DFT results

Task: estimate the r2SCAN+rVV10 shifted to the HSE06 gap result for AsBr4Ca8P3 in R-3m.
Answer: ordinary-ray index of refraction at a wavelength of 589 nm 2.58 and n (E ∥ c, λ = 589 nm) 2.46

Task: estimate the r²SCAN result for Li3PrPm2Se6 in C2/m.
Answer: energy separation between the two highest valence bands 0.16 eV